Compound & Symmetry & Functional & Remark & Highest zone-center phonon frequency [cm-1] \\
\hline
HfMoSi & P3m1, #156 & r2SCAN & without LO-TO splitting & 429 \\